[r2SCAN meta-GGA] H diffusion along the Σ3(112)[1-10] symmetric tilt GB in bcc Nb (remark: this method missed its lab check): segregation energy from its most stable site in bulk Nb (negative if bound) = 0.03 eV